According to r²SCAN, Y2Hf3CN4 [R-3m] has a magnetic moment of 0.0 μB/atom. According to rev-vdW-DF2, Tl2CaTe2 [R-3m] has a magnetic moment of 0.0 μB/atom. At the r²SCAN+rVV10 level, K2Zn3Bi3 [P63/mcm] shows a magnetic moment of 0.0 μB/atom. At the HSE06 level, La2TiO5 [C2/c] shows a magnetic moment of 0.0 μB/atom. At the r²SCAN+rVV10 level, In5P18 [P3m1] shows a magnetic moment of 0.0 μB/atom. According to r²SCAN+rVV10, Ta7Se4S9 [R3] has a magnetic moment of 0.0 μB/atom. At the r²SCAN+rVV10 level, GeTe [Pnma] shows a magnetic moment of 0.0 μB/atom. According to r²SCAN, NiAu2Tl3Bi3 [P-62m] has a magnetic moment of 0.0 μB/atom. According to r²SCAN+rVV10, NaTaTe2 [P21/m] has a magnetic moment of 0.0 μB/atom. At the HSE06 level, Ni2FeSbO6 [R3] shows a magnetic moment of 0.0 μB/atom. At the r²SCAN+D4 level, AlGeTe [R-3m] shows a magnetic moment of 0.0 μB/atom. According to r²SCAN, Ti5B6 [Cmmm] has a magnetic moment of 0.0 μB/atom.